Calculated properties

crystal; symmetry; case; theory; remark; result
bare zinc-blende ZnS(110); -; "etch step *Zn + *SH + HBr(g) → *Zn-Br + H2S(g) (HBr turning SH into H2S; once the site has reacted with 1 HBr), 1.22 nm² cell"; r2SCAN+rVV10; not checked against measurements; "adsorption energy before reaction (negative if bound) -0.65 eV; reaction energy (from the separated reactants to the separated products) -0.25 eV; reaction energy (from the separated reactants to the adsorbed products, before desorption) -1.27 eV; desorption energy of the gaseous product 1.02 eV"
(0001)-oriented wurtzite Al0.86Sc0.14N between short-circuited nitrogen-terminated NbN(111) electrodes; -; monodomain film with 8 cation planes, chemically ordered with the minority cation in zigzag chains, lattice mismatch taken up by straining the rocksalt NbN; r2SCAN+rVV10; not checked against measurements; "lower principal strain of the electrode to fit the film (positive if tensile) 1.6 %; higher principal strain of the electrode to fit the film (positive if tensile) 1.9 %"
C-type Y2O3; -; Zn substitutional on Y (Zn_{Y}), charge -2, spin 1/2, on the Y site with 6 O at a mean 2.28 Å, about C1 symmetry, nucleus: Y with 6 O at 2.29 to 2.32 Å, 3.12 Å from the atom with the most spin; DFT-HSE06; "this charge is never the stable one; the isotropic part lacks core polarization"; "isotropic ⁸⁹Y hyperfine coupling a -26.3 MHz; axial ⁸⁹Y hyperfine coupling b (A∥ = a + 2b) -1.55 MHz"
monoclinic HfO2; -; Ca substitutional on Hf neighboring a Ta substitutional on Hf (Ca_{Hf}–Ta_{Hf}), charge 0, spin 1/2, about C1 symmetry, nucleus: Hf with 7 O at 2.03 to 2.23 Å, 3.2 Å from the atom with the most spin; DFT-HSE06; "this charge is never the stable one; the isotropic part lacks core polarization"; "principal ¹⁷⁷Hf hyperfine value (smallest in size) -5.80 MHz; principal ¹⁷⁷Hf hyperfine value (middle in size) -5.84 MHz; principal ¹⁷⁷Hf hyperfine value (largest in size) -6.57 MHz"
ZrC; Fm-3m; Rh diffusion via vacancies, substitutional on the C site, paired with a C vacancy, chemical potentials limited by the elemental phases or spontaneous vacancy formation, competing compounds neglected; DFT-r2SCAN; "this method missed its lab check; diffusion in real samples may be far faster"; "activation energy of diffusion with equilibrium vacancies (Zr-rich) 2.48 eV; activation energy of diffusion with equilibrium vacancies (C-rich) 3.62 eV"
bare (001) surface of C54-TiSi2; -; "surface Si atom (bonded to 3 Si and 4 Ti, and to O of the adsorbate; level with the adsorbate-free surface's top heavy atom) beside intact adsorbed SO2, θ = 0.64 nm⁻²"; r2SCAN ΔSCF on r2SCAN+rVV10 geometries; "its lab check passed, but had no case like this; the thin slab distorts; the surface is metastable, as it has a lower form; at best metastable, as a reacted form is lower"; "core-level Si 2p3/2 binding energy (from the Fermi level, calibrated to one measured line) 99.79 eV; core-level Si 2p3/2 binding-energy shift (relative to the substrate's own line) 0.81 eV; initial-state part of the Si 2p3/2 shift (relative to the substrate's own line) 0.82 eV; final-state (screening) part of the Si 2p3/2 shift (relative to the substrate's own line) -0.01 eV"
F⁻-induced Zr–O bond scission in the ZrO2 model cluster Zr(OH)F2-OZr(OH)3 in water; -; alternative path (not the lowest found) with the incoming ligand adding to the metal first, 3 extra explicit waters, 1 M etchant; r2SCAN-D4/SMD//B3LYP-D4; "this method missed its lab check; the metal has fewer neighbors than in many solids, so may react far more easily than its film; the metal may hold too few waters; ωB97M-V's barriers on metals are below measured ones; forms with a further bridge, which can be much lower, were left out"; Gibbs energy barrier at 25 °C (largest rise from the reactants or any minimum reached first) 59.7 kJ/mol
In2O3 with an amorphous structure; -; "O atom (bonded to 3 In; 2.75 Å from the defect) at interstitial H (charge -1; as a hydroxyl; nearest metals In at 2.5 Å, In at 2.6 Å, In at 2.8 Å, In at 2.9 Å and In at 3.0 Å)"; DFT-r2SCAN; "not checked against measurements; a learned potential made the glass; it may ionize in a larger cell; metals trap two of the electrons, and in HSE06 such forms are almost never as stable as charge +1; includes a lasting rearrangement of the glass; without the cell's charged background, about 0.2 eV higher per unit of positive charge; with the core hole its sign may differ"; "initial-state O 1s binding-energy shift (relative to its element's mean in the defect-free film) -0.22 eV; initial-state O 1s binding-energy shift (relative to the same atom without the defect) -0.19 eV"
hydroxylated α-Al2O3(0001), with 15.3 bridging OH per nm²; -; reaction O-H* + SiI4 → O-SiI3* + HI (first ligand exchange), 1.37 nm² cell; r2SCAN+rVV10; this method missed its lab check on barriers; "activation barrier (from the adsorbed state) 1.34 eV; transition-state energy (relative to the separated reactants) 0.73 eV; reverse barrier (from an intermediate) 1.60 eV; overall barrier (largest rise from any state to a later one, desorption included) 1.34 eV"
Ni2Al3; P-3m1; freestanding 1.8 nm thick membrane with (10-10) surface orientation, made, atomic layers: 16, termination: Al on both faces; DFT-r2SCAN; this method missed its lab check on elements' work functions; work function 4.02 eV
GaP; -; O substitutional on P neighboring a Si substitutional on Ga (O_{P}–Si_{Ga}), Cs-symmetric defect, net charge 0; PBEsol at r2SCAN's lattice; -; bond length Si-O (at the defect, 64-site cell, one k-point) 1.639 Å
ordered Hf0.5Zr0.5O2; Pc; Si substitutional on Hf neighboring a W substitutional on Hf (Si_{Hf}–W_{Hf}), polar o-phase, (001) planes stacked Hf/Zr/Hf/Zr, q = +1, spin state S = 1/2, local symmetry ~C1; PBEsol on HSE06 geometries; -; "net spin on all the Hf atoms 0.01 electrons; net spin on all the O atoms 0.24 electrons; net spin on all the Si atoms 0.00 electrons; net spin on all the W atoms 0.67 electrons; net spin on all the Zr atoms 0.07 electrons"
Al_6 on bare Si(100)-p(2×2) with tilted (buckled) dimers; -; most stable structure located, not reacted with the substrate; rev-vdW-DF2; "the same calculation in r2SCAN+rVV10 missed its lab check; the flat form isn't level"; "binding energy per atom against isolated adatoms (positive if bound) 0.43 eV; energy to detach one atom as an isolated adatom -0.02 eV; energy to split into adsorbed clusters of 4 and 2 atoms -0.23 eV"
non-crystalline In–Ga–Zn oxide with [In]:[Ga]:[Zn] = 5:1:3; -; "Ga atom (neighbours O at 1.79, 1.87, 1.87 and 1.94 Å; nearest metal Ga at 3.05 Å), undefected host, quenched structure no. 5"; r2SCAN ΔSCF; "not checked against measurements; a learned potential made the glass"; core-level Ga 2p binding-energy shift (relative to its element's mean in the defect-free film) 0.12 eV
Si3N4 on the polar faces of GaN; -; "Si atom (bonded to 4 N at 1.66 to 1.76 Å; 3.4 Å from the defect's centre; 3.3 Å into the amorphous Si3N4 from the interface at the N face (000-1) of GaN) at an N vacancy (charge -1; 4.0 Å into the amorphous Si3N4 from the interface at the N face (000-1) of GaN) in a stack"; PBEsol ΔSCF on HSE06 geometries; "atoms' shifts narrowly missed their lab check; one small model of the interface; a bond of the stack has broken; the frozen core made Si's shifts 12% too large in test molecules"; "core-level Si 2p binding-energy shift (relative to the mean line inside the amorphous Si3N4 without the defect) -0.92 eV; initial-state part of the Si 2p shift (relative to the mean line inside the amorphous Si3N4 without the defect) -0.88 eV; final-state (screening) part of the Si 2p shift (relative to the mean line inside the amorphous Si3N4 without the defect) -0.04 eV"
GaN; -; Sn substitutional on Ga neighboring H at an interstitial site (Sn_{Ga}–H_{i}), total magnetic moment 0 μB for q = +2 and 1 μB for q = +1, metastable configuration at q = +2; HISS; "one charge is never the lowest (negative U); the pair isn't bound at some charges; one vibration describes it poorly; from an extrapolated curve; such barriers missed their lab check, and real ones can be far lower"; "classical capture barrier from the configuration-coordinate curves (electron capture at charge +2) 0.15 eV; Marcus capture barrier (electron capture at charge +2) 0.03 eV; Marcus capture barrier (hole capture at charge +1) 0.18 eV"
beta-Ga2O3; C2/m; Ca on Ga's site next to a vacancy of O, charge 0, spin 1/2, on the O site with 3 Ga at a mean 1.91 Å and the Ga site with 6 O at a mean 2.00 Å, about C1 symmetry, nucleus: O with 3 Ga at 1.83 to 1.96 Å, 3.26 Å from the atom with the most spin; DFT-HSE06; this charge is never the stable one; "principal ¹⁷O hyperfine value (smallest in size) -10.4 MHz; principal ¹⁷O hyperfine value (middle in size) -10.5 MHz; principal ¹⁷O hyperfine value (largest in size) -16.6 MHz; core-polarization part of the isotropic ¹⁷O hyperfine coupling 1.33 MHz"
hexagonal La2O3; P-3m1; Hf on La's site next to N on O's site, charge -2, on the O site with 4 La at 2.37 to 2.45 Å; DFT-r2SCAN; such values missed their lab check; "initial-state O 1s binding-energy shift from the perfect crystal (one atom 2.3 Å from the defect's centre) 0.14 eV; initial-state O 1s binding-energy shift from the perfect crystal (mean over 2 atoms 2.6 Å from the defect's centre) 0.07 eV; initial-state O 1s binding-energy shift from the perfect crystal (one atom 3.0 Å from the defect's centre) -0.02 eV; initial-state O 1s binding-energy shift from the perfect crystal (mean over 2 atoms 3.1 Å from the defect's centre) -0.42 eV; initial-state O 1s binding-energy shift from the perfect crystal (mean over 2 atoms 3.9 Å from the defect's centre) -0.21 eV; initial-state O 1s binding-energy shift from the perfect crystal (one atom 4.2 Å from the defect's centre) -0.14 eV"
(0001)-oriented β-Si3N4 covered by NH2 and NH species at respective areal densities of 6.0 and 6.0 per nm²; -; etch step (*N)2(*NH)Si(CH3) + HF(g) + H2O(g) → (*N)2SiF(CH3)···*NH2 + H2O(g) (HF adding across the Si-N back bond (to *NH), with H2O as the proton's relay), cell area 1.50 nm²; HSE06-D3(BJ)//r2SCAN+rVV10 with a ωB97M-V cluster correction; not checked against measurements; "reaction energy (from the separated reactants to the separated products) 0.66 eV; reaction energy (from the separated reactants to the adsorbed products, before desorption) -0.02 eV"
amorphous In-Ga-Zn oxide (In:Ga:Zn = 3:2:1); -; "O atom (bonded to 2 In and 1 Ga; 3.13 Å from the defect) at interstitial H (charge -1; as H on metal; nearest metals In at 1.8 Å, Ga at 2.4 Å, Ga at 2.9 Å, In at 2.9 Å and Zn at 3.0 Å)"; LAK on r2SCAN geometries; "such values missed their lab check; a learned potential made the glass; usually not the lowest form at this charge"; quadrupole coupling C_Q of ¹⁷O 5.08 MHz
amorphous Si2N2O surface bearing 1.7 NH2 groups, 3.4 OH groups and 3.4 NH groups per square nanometer; -; etch step (*N)(*O)2Si(NH2) + HF(g) + H2O(g) → (*N)(*O)SiF(NH2) + *OH + H2O(g) (HF breaking the Si-O back bond, with H2O as the proton's relay), Si site, starting coordination 2 O (1.63, 1.64 Å) + 2 N (1.71, 1.72 Å), rupture of the 1.63 Å bond, lateral cell area 1.18 nm²; HSE06-D3(BJ)//r2SCAN+rVV10; "not checked against measurements; its edge-sharing tetrahedra may be unusually reactive; one patch of a glass that a learned potential made; one site of one small amorphous model; the surface is metastable, as it has a lower form"; "reaction energy (from the separated reactants to the separated products) -0.21 eV; reaction energy (from the separated reactants to the adsorbed products, before desorption) -1.10 eV"
reaction Ir(hfac)(CO)2(g) + 5/2 N2H4(g) → Ir(s) + 2 CO2(g) + 5 HCN(g) + 6 HF(g); -; hfac: hexafluoroacetylacetonate; CCSD(T) with measured sublimation enthalpies; -; reaction enthalpy at 298 K -1.21 eV
amorphous In-Zn oxide (In:Zn = 1:2); -; O atom (bonded to 4 In at 2.13 to 2.53 Å), defect-free, quenched sample 3; DFT-r2SCAN; "such values missed their lab check; a learned potential made the glass"; "quadrupole coupling C_Q of ¹⁷O 2.33 MHz; field-gradient asymmetry η 0.85"
InMe3 adsorbed on bare Ru(10-10); -; coverage 1.09 per nm², reacted: split into InCH3 (on Ru) and 2 × CH3 (on Ru), 2 In-C bonds opened; r2SCAN+rVV10; -; "shortest bond from adsorbate In to surface Ru 2.77 Å; shortest bond from adsorbate C to surface Ru 2.12 Å; shortest bond from adsorbate H to surface Ru 1.98 Å"
on Rh(100), the step Rh(cyclo-CCHCHCHCH)(CO)2(a) → Rh(CO)2(a) + cyclo-CCHCHCHCH(a); -; -; RPBE//rev-vdW-DF2; "this method puts whole depositions too far uphill; an adsorbate's ring lies on the surface, and has nearly left its metal"; reaction energy (each species adsorbed separately) 0.42 eV
amorphous SiO2 surface with 4.1 OH groups per nm²; -; "band of the wag of CH2 bonded to C and N (mixed with the umbrella of CH3 bonded to C; 2 modes per cell) at the reacting site before the step (O)2Hf(NEtMe)2* + H2O → (O)2Hf(NEtMe)(OH)* + HNEtMe (earlier: Hf(NEtMe)4 binds at O-H and loses NEtMe as HNEtMe, then the grafted group loses NEtMe as HNEtMe to another O-H), 1.5 nm² surface cell"; r2SCAN+rVV10; one small patch, and a learned potential made the glass; share of the named motion in the band 56 %
luzonite-type Ga0.75Al0.25As; -; Pd substitutional on Ga (Pd_{Ga}), ordered alloy; r2SCAN with HSE06 band edges; less sure for a partly filled d or f shell; "transition level above valence band (+1/0) 0.33 eV; transition level below conduction band (+1/0) 1.34 eV; transition level above valence band (0/-1) 0.69 eV; transition level below conduction band (0/-1) 0.98 eV"
product complex for the gas-phase abstraction reaction CrO2Cl2 + SiCl3 → CrO2Cl + SiCl4; -; doublet state; ωB97X-D3(BJ); -; "entropy at 298 K and 1 bar relative to the separated reactants -155.2 J/(mol K); total Hirshfeld charge on the first reactant's atoms -0.28 e; net spin population on the first reactant's atoms 0.99"
AlN; -; C substitutional on N neighboring a Mg substitutional on Al (C_{N}–Mg_{Al}), charge +1, spin 1/2, about C1 symmetry, nucleus: Al with 3 N at 1.85 to 1.90 Å and 1 C at 2.25 Å, 2.25 Å from the atom with the most spin; DFT-HSE06; "this charge is never the stable one; the isotropic part lacks core polarization"; "principal ²⁷Al hyperfine value (smallest in size) 19.8 MHz; principal ²⁷Al hyperfine value (middle in size) 20.3 MHz; principal ²⁷Al hyperfine value (largest in size) 40.3 MHz"
gas-phase dissociative ionization e⁻ + MgCl(OSiMe3) → MgCl + OSiMe3⁺ (rearranged) + 2 e⁻; -; -; CCSD(T)//ωB97X-D3(BJ); not checked against measurements; thermochemical threshold energy at 0 K 11.12 eV
TiN(111) with a full layer of F in place of the next N layer, with adsorbed OH; -; molecular adsorption, coverage 1.08 nm⁻²; RPBE; "an idealized termination; at best metastable, as a reacted form is lower in r2SCAN+rVV10; a bond of the surface opens"; shortest bond from adsorbate O to surface Ti 2.13 Å
adsorbate-free Mo(110); -; "C atom (bonded to H and 2 C, and to 3 Mo of the surface; one of 2 alike) of intact adsorbed NiCp2, θ = 0.89 nm⁻²"; r2SCAN+rVV10; "partly dissociated, with a bond stretched by over 18%; at best metastable, as a reacted form is lower"; "bond length C-H 1.10 Å; shortest bond length C-C 1.47 Å; longest bond length C-C 1.51 Å; shortest bond length C-Mo (to the surface) 2.49 Å; longest bond length C-Mo (to the surface) 2.56 Å; height above the adsorbate-free surface's top heavy atom 1.9 Å"